When tetragonal Hf3Po2 in I4/mmm is calculated with r²SCAN+rVV10, the field gradient Vzz (Po) is 25.2 ×10²¹ V/m² and the field gradient's asymmetry (Po) is 0.00.
We ran r2SCAN on CoRh4CuGa2 in P4/mmm and found that its field gradient Vzz (Co) is -14.2 ×10²¹ V/m², its field gradient's asymmetry (Co) is 0.00, its quadrupole coupling size (Co) is 144 MHz, its highest NQR line (Co) is 30.8 MHz, its field gradient Vzz (Rh) is 1.54 ×10²¹ V/m² and its field gradient's asymmetry (Rh) is 0.47.
We ran r2SCAN on Zr3TiSb2P2 in P3m1 and found that its field gradient Vzz (Ti) is -1.31 ×10²¹ V/m², its field gradient's asymmetry (Ti) is 0.00, its quadrupole coupling size (Ti) is 7.80 MHz and its highest NQR line (Ti) is 1.67 MHz.
We ran r2SCAN on hexagonal Si6SrY2 in P6/mmm and found that its field gradient Vzz (Sr) is 1.04 ×10²¹ V/m², its field gradient's asymmetry (Sr) is 0.00, its quadrupole coupling size (Sr) is 7.68 MHz, its highest NQR line (Sr) is 1.28 MHz, its field gradient Vzz (Y) is -1.86 ×10²¹ V/m² and its field gradient's asymmetry (Y) is 0.00.
We ran r²SCAN+rVV10 on C8H3BrO4Zn in P21/c and found that its field gradient Vzz (Zn) is 3.59 ×10²¹ V/m², its field gradient's asymmetry (Zn) is 0.61, its quadrupole coupling size (Zn) is 10.6 MHz, its highest NQR line (Zn) is 2.99 MHz, its field gradient Vzz (Br) is 76.3 ×10²¹ V/m² and its field gradient's asymmetry (Br) is 0.17.
When tetragonal Ge4La2MnZn3 in P-4m2 is calculated with r2SCAN, the field gradient Vzz (La) is -1.81 ×10²¹ V/m², the field gradient's asymmetry (La) is 0.83, the quadrupole coupling size (La) is 9.01 MHz, the highest NQR line (La) is 1.79 MHz, the field gradient Vzz (Mn) is -1.49 ×10²¹ V/m² and the field gradient's asymmetry (Mn) is 0.00.
When orthorhombic AlV5 in Cmmm is calculated with r2SCAN, the field gradient Vzz (Al) is 1.45 ×10²¹ V/m², the field gradient's asymmetry (Al) is 0.53, the quadrupole coupling size (Al) is 5.13 MHz and the highest NQR line (Al) is 1.47 MHz.
We ran r2SCAN on Sr2IrPtN in P4/mmm and found that its field gradient Vzz (Sr) is -6.58 ×10²¹ V/m², its field gradient's asymmetry (Sr) is 0.18, its quadrupole coupling size (Sr) is 48.5 MHz, its highest NQR line (Sr) is 8.07 MHz, its field gradient Vzz (N) is -4.79 ×10²¹ V/m² and its field gradient's asymmetry (N) is 0.00.
We ran r²SCAN+rVV10 on orthorhombic GaSe2Ta4Te6 in Imm2 and found that its field gradient Vzz (Ga) is -1.73 ×10²¹ V/m², its field gradient's asymmetry (Ga) is 0.51, its quadrupole coupling size (Ga) is 7.16 MHz, its highest NQR line (Ga) is 3.73 MHz, its field gradient Vzz (Se) is -2.39 ×10²¹ V/m² and its field gradient's asymmetry (Se) is 0.14.
When AgSbOSe in P4/nmm is calculated with r2SCAN, the field gradient Vzz (O) is -1.90 ×10²¹ V/m², the field gradient's asymmetry (O) is 0.00, the quadrupole coupling size (O) is 1.18 MHz, the highest NQR line (O) is 0.353 MHz, the field gradient Vzz (Se) is 12.1 ×10²¹ V/m² and the field gradient's asymmetry (Se) is 0.00.
We ran r²SCAN+U+rVV10 on monoclinic Cl5Na2V in C2/m and found that its field gradient Vzz (Na) is -0.52 ×10²¹ V/m², its field gradient's asymmetry (Na) is 0.76, its quadrupole coupling size (Na) is 1.32 MHz, its highest NQR line (Na) is 0.718 MHz, its field gradient Vzz (V) is -3.27 ×10²¹ V/m² and its field gradient's asymmetry (V) is 0.41.
We ran r2SCAN on monoclinic BiRhSb in P21/c and found that its field gradient Vzz (Sb) is -20.8 ×10²¹ V/m², its field gradient's asymmetry (Sb) is 0.57, its quadrupole coupling size (Sb) is 273 MHz and its highest NQR line (Sb) is 77.7 MHz.
When monoclinic Ni2Sn4Sr3 in C2/m is calculated with r2SCAN, the field gradient Vzz (Ni) is 1.76 ×10²¹ V/m², the field gradient's asymmetry (Ni) is 0.03, the quadrupole coupling size (Ni) is 6.88 MHz and the highest NQR line (Ni) is 3.44 MHz.
When orthorhombic Lu2Se4Sr in Pnma is calculated with r²SCAN+rVV10, the field gradient Vzz (Sr) is -0.27 ×10²¹ V/m², the field gradient's asymmetry (Sr) is 0.10, the quadrupole coupling size (Sr) is 1.99 MHz and the highest NQR line (Sr) is 0.332 MHz.
When cubic AcCs4O12Pa3 in Im-3m is calculated with r2SCAN, the field gradient Vzz (Cs) is 5.38 ×10²¹ V/m², the field gradient's asymmetry (Cs) is 0.00, the quadrupole coupling size (Cs) is 0.446 MHz, the highest NQR line (Cs) is 0.096 MHz and the field gradient Vzz (Ac) is 0.00 ×10²¹ V/m².
We ran r2SCAN on tetragonal CoCuFe2N in P4/mmm and found that its field gradient Vzz (Cu) is -1.40 ×10²¹ V/m², its field gradient's asymmetry (Cu) is 0.00, its quadrupole coupling size (Cu) is 7.47 MHz, its highest NQR line (Cu) is 3.74 MHz, its field gradient Vzz (N) is 0.32 ×10²¹ V/m² and its field gradient's asymmetry (N) is 0.00.